Computed values

Cs₂TaCl₆(111) (Fm-3m), 18.4 Å film; r2SCAN; electronic DOS in a window of about ±0.2 eV centered on the Fermi energy 1.036 states/eV per atom
Na3Pb2 (Cmmm); LDA (remark: doubtful); electronic DOS in a window of about ±0.2 eV centered on the Fermi energy 0.305 states/eV per atom
L10 iron palladium(110), 9.4 Å film; PBEsol; electronic DOS in a window of about ±0.2 eV centered on the Fermi energy 0.884 states/eV per atom; spin polarisation near the Fermi level -59.65 %; highest spin moment of any atom 3.109 μB
CoNiCu (P3m1); PBE; electronic DOS in a window of about ±0.2 eV centered on the Fermi energy 1.120 states/eV per atom; Fermi velocity averaged over the Fermi surface 2.908 10⁵ m/s; spin polarisation near the Fermi level -69.24 %; highest spin moment of any atom 1.668 μB
nickel disilicide(0001) (P-3m1), 5.3 Å film; revPBE (remark: doubtful); electronic DOS in a window of about ±0.2 eV centered on the Fermi energy 0.891 states/eV per atom
CoCuSi2 (Pmc21), (010) surface, 16.9 Å film; PBEsol; electronic DOS in a window of about ±0.2 eV centered on the Fermi energy 0.408 states/eV per atom
B2 cobalt aluminide(110), 10.0 Å film; PBEsol; electronic DOS in a window of about ±0.2 eV centered on the Fermi energy 0.591 states/eV per atom
trinickel disulfide (R32); r2SCAN; electronic DOS in a window of about ±0.2 eV centered on the Fermi energy 0.419 states/eV per atom